SiH3OH on Mo(321) / detailed balance with unit sticking on optB88-vdW//rev-vdW-DF2 (remark: the same calculation in rev-vdW-DF2 missed its lab check on binding energies; some starts fell apart, so it may be short-lived) / log10 of the desorption rate constant in s⁻¹ at 200 °C: -5.9 / log10 of the desorption rate constant in s⁻¹ at 300 °C: -1.7 / log10 of the desorption rate constant in s⁻¹ at 400 °C: 1.1
CH3C(CH2)OH on Ir(111) / detailed balance with unit sticking on optB88-vdW//rev-vdW-DF2 (remark: the same calculation in rev-vdW-DF2 missed its lab check on binding energies) / log10 of the desorption rate constant in s⁻¹ at 200 °C: 2.9 / log10 of the desorption rate constant in s⁻¹ at 300 °C: 5.6 / log10 of the desorption rate constant in s⁻¹ at 400 °C: 7.5
ring species cyclo[C(CH2)CHCHCHCH] adsorbed on Si-terminated PtSi(011), axes ordered b < a < c / detailed balance with unit sticking on r²SCAN+rVV10//rev-vdW-DF2 (remark: the same calculation in rev-vdW-DF2 missed its lab check on binding energies) / log10 of the desorption rate constant in s⁻¹ at 200 °C: -15.8 / log10 of the desorption rate constant in s⁻¹ at 300 °C: -9.9 / log10 of the desorption rate constant in s⁻¹ at 400 °C: -5.8
Br* on Si-terminated Mo5Si3(110) (* = surface-bound atom) / detailed balance with unit sticking on optB88-vdW//rev-vdW-DF2 (remark: the same calculation in rev-vdW-DF2 missed its lab check on binding energies) / log10 of the desorption rate constant in s⁻¹ at 200 °C: -22.3 / log10 of the desorption rate constant in s⁻¹ at 300 °C: -15.9 / log10 of the desorption rate constant in s⁻¹ at 400 °C: -11.4
SiF2–NiSi(010) adsorption system (nickel/silicon surface termination, Miller indices in the b < a < c setting) / detailed balance with unit sticking on rev-vdW-DF2 (remark: this method missed its lab check on binding energies; some starts fell apart, so it may be short-lived) / log10 of the desorption rate constant in s⁻¹ at 200 °C: -5.1 / log10 of the desorption rate constant in s⁻¹ at 300 °C: -1.3 / log10 of the desorption rate constant in s⁻¹ at 400 °C: 1.3
CH2CCH2 on Ru(10-11) / detailed balance with unit sticking on r²SCAN+rVV10//rev-vdW-DF2 (remark: the same calculation in rev-vdW-DF2 missed its lab check on binding energies) / log10 of the desorption rate constant in s⁻¹ at 200 °C: -17.3 / log10 of the desorption rate constant in s⁻¹ at 300 °C: -11.1 / log10 of the desorption rate constant in s⁻¹ at 400 °C: -6.9
Al(C2H5)2(EtCp) adsorbed on Al/Co-terminated CoAl(110) / detailed balance with unit sticking on r²SCAN+rVV10//rev-vdW-DF2 (remark: the same calculation in rev-vdW-DF2 missed its lab check on binding energies; the slab's lower magnetic state isn't used) / log10 of the desorption rate constant in s⁻¹ at 200 °C: -17.2 / log10 of the desorption rate constant in s⁻¹ at 300 °C: -10.5 / log10 of the desorption rate constant in s⁻¹ at 400 °C: -5.8
NO adsorbed on Al-terminated Al3Ti(110) / detailed balance with unit sticking on rev-vdW-DF2 (remark: this method missed its lab check on binding energies) / log10 of the desorption rate constant in s⁻¹ at 200 °C: -15.2 / log10 of the desorption rate constant in s⁻¹ at 300 °C: -9.6 / log10 of the desorption rate constant in s⁻¹ at 400 °C: -5.6
SiH3Br adsorbed on the Si-terminated C54 TiSi2(111) surface / detailed balance with unit sticking on r²SCAN+rVV10//rev-vdW-DF2 (remark: the same calculation in rev-vdW-DF2 missed its lab check on binding energies; a pose with a barely broken bond is lower; some starts fell apart, so it may be short-lived) / log10 of the desorption rate constant in s⁻¹ at 200 °C: 12.4 / log10 of the desorption rate constant in s⁻¹ at 300 °C: 12.7 / log10 of the desorption rate constant in s⁻¹ at 400 °C: 13.0
SiH2I2 adsorbed on Si-terminated hexagonal MoSi2(10-11) / detailed balance with unit sticking on r²SCAN+rVV10//rev-vdW-DF2 (remark: the same calculation in rev-vdW-DF2 missed its lab check on binding energies) / log10 of the desorption rate constant in s⁻¹ at 200 °C: 10.6 / log10 of the desorption rate constant in s⁻¹ at 300 °C: 11.6 / log10 of the desorption rate constant in s⁻¹ at 400 °C: 12.3
AlF2I adsorbed on Al/Ni-terminated NiAl(110) / detailed balance with unit sticking on optB88-vdW//rev-vdW-DF2 (remark: the same calculation in rev-vdW-DF2 missed its lab check on binding energies; a bond is so stretched that an adsorbate may be little more than its pieces) / log10 of the desorption rate constant in s⁻¹ at 200 °C: -3.8 / log10 of the desorption rate constant in s⁻¹ at 300 °C: -0.2 / log10 of the desorption rate constant in s⁻¹ at 400 °C: 2.3
Al(C2H5)2Cl adsorbed on Al-terminated γ-TiAl(110) / detailed balance with unit sticking on r²SCAN+rVV10//rev-vdW-DF2 (remark: the same calculation in rev-vdW-DF2 missed its lab check on binding energies; some starts fell apart, so it may be short-lived; the slab's lower magnetic state isn't used) / log10 of the desorption rate constant in s⁻¹ at 200 °C: 1.2 / log10 of the desorption rate constant in s⁻¹ at 300 °C: 4.1 / log10 of the desorption rate constant in s⁻¹ at 400 °C: 6.2